Mg4CdZnO6 in C2/m, neutral Mg-site vacancy (site 1 of 2), 24-atom cell, chemical potentials of the pure elements
functional: PBEsol
E_form: 7.91 eV

Pd5SnGe in P4/mmm, neutral Pd-site vacancy (11-fold site), 28-atom cell, chemical potentials of the pure elements
functional: BEEF-vdW
remark: doubtful: it includes the strain energy of another functional's geometry
E_form: 1.09 eV

In3PAsSb in Pmm2, neutral As-on-P antisite (site 2 of 2), 24-atom cell, from the pure elements
functional: rSCAN
remark: doubtful: it includes the strain energy of another functional's geometry
E_form: -0.10 eV

Ti3Si2 in P4/mbm, neutral interstitial N, 30-atom supercell, Ti-rich conditions
functional: MS1
remark: doubtful: it includes the strain energy of another functional's geometry
E_form: -2.19 eV

Ca3Ni8In in R3m, neutral Ni-site vacancy (site 3 of 4), 36-atom cell, chemical potentials of the pure elements
functional: PBEsol
E_form: 1.44 eV

In7GaP4As4 in Pmm2, neutral P interstitial, 32-atom cell, chemical potentials of the pure elements
functional: PBEsol
E_form: 2.53 eV

RhCu in P4/nmm, neutral Cu on the Rh site, 32-atom supercell, Rh-rich conditions
functional: MACE-MPA-0 (machine-learned potential)
E_form: 0.09 eV

RhTeBr, neutral Rh-site vacancy in a sheet, 36-atom cell, chemical potentials of the pure elements
functional: SCAN+rVV10
remark: doubtful: it includes the strain energy of another functional's geometry
E_form: 1.97 eV

CaTiIr2Ge in I-4m2, neutral Ir-site vacancy, 25-atom cell, chemical potentials of the pure elements
functional: LDA
remark: doubtful: it includes the strain energy of another functional's geometry
E_form: 2.41 eV

Co2BiO6 in P-31m, neutral Bi-on-Co antisite, 27-atom cell, from the pure elements
functional: r2SCAN
E_form: 1.92 eV

Hf4ZrC4N in R3m, neutral N interstitial, 40-atom cell, chemical potentials of the pure elements
functional: HSE06
remark: doubtful: it includes the strain energy of another functional's geometry
E_form: 2.57 eV

HfAlC2 in P4/mmm, neutral Al-on-Hf antisite, 32-atom cell, from the pure elements
functional: r2SCAN
E_form: 2.74 eV